tetragonal VPd5Al in P4/mmm was studied in r²SCAN, where its partial DOS of V 3d states at E_F per eV and V atom equals 1.20, its partial DOS of Pd 4d states at E_F per eV and Pd atom equals 0.13 and its partial DOS of Al 3p states at E_F per eV and Al atom equals 0.19. tetragonal B2SeS2 in I4_1md was studied in HSE, where its computed E_g (direct) equals 3.00 eV and its computed band gap in the presence of spin-orbit coupling equals 2.95 eV. tetragonal Sr2Pt4GaSn3 in P-4m2 was studied in r²SCAN, where its real part of the dielectric function at 633 nm equals -8.6 and its imaginary part of the dielectric function at 633 nm equals 14. Within r2SCAN+rVV10, tetragonal Cs2PaTeI5 in I4mm is found to have a minimum Pa–Te interatomic distance of 2.80 Å, a minimum Pa–I interatomic distance of 2.99 Å and a minimum Cs–Te interatomic distance of 4.13 Å. Within r2SCAN+U, BaFe(AsO4)2 in C2 is found to have a CBM effective mass of 8.50 m0. Within r2SCAN+U+rVV10, triclinic Ni(UO2)2(PO4)2·12H2O in P-1 is found to have a minimum H–O interatomic distance of 0.97 Å, a minimum P–O interatomic distance of 1.54 Å, a minimum U–O interatomic distance of 1.78 Å and a minimum Ni–O interatomic distance of 2.05 Å. Within r²SCAN, monoclinic La8Co3Ir2 in C2/m is found to have an average QTAIM atomic volume of La of 28.9 Å^3, an average QTAIM atomic volume of Co of 26.4 Å^3 and an average QTAIM atomic volume of Ir of 35.5 Å^3. Within r²SCAN, tetragonal CuMg30ZnO32 in P4/mmm is found to have a m*_DOS (electrons) of 13 m0, an electron effective density of states (Nc) at 300 K of 1.2e+21 per cm³, a ΔE to next CB (same spin) of 2.88 eV, a hole effective mass of 38 m0, a valence band DOS mass of 7.9 m0 and a hole effective density of states (Nv) at 300 K of 5.5e+20 per cm³. Within r²SCAN, cubic Hf3ZrN4 in Pm-3m is found to have a density of states at the Fermi energy including spin-orbit interaction of 0.31 per eV per atom and a spin-orbit-corrected cohesive energy E_coh of 7.24 eV/atom. tetragonal In4GeSb2Te in I-42m was studied in r2SCAN+rVV10, where its m*_DOS (electrons) equals 0.016 m0, its electron effective density of states (Nc) at 300 K equals 5.1e+16 per cm³, its energy of the next conduction band above the lowest one equals 1.29 eV, its hole effective mass equals 0.35 m0, its valence band DOS mass equals 0.92 m0 and its hole effective density of states (Nv) at 300 K equals 2.2e+19 per cm³. monoclinic Ba2MnZrS6 in P2_1/c was studied in r²SCAN, where its average QTAIM atomic volume of Ba equals 25.5 Å^3, its average QTAIM atomic volume of Mn equals 9.3 Å^3, its average QTAIM atomic volume of Zr equals 12.4 Å^3 and its average QTAIM atomic volume of S equals 26.4 Å^3. Ca3GaN3 in Cmcm was studied in r²SCAN, where its m*_DOS (electrons) equals 0.27 m0, its electron effective density of states (Nc) at 300 K equals 3.6e+18 per cm³, its energy of the next conduction band above the lowest one equals 1.04 eV, its hole effective mass equals 0.75 m0, its valence band DOS mass equals 1.5 m0 and its hole effective density of states (Nv) at 300 K equals 4.6e+19 per cm³.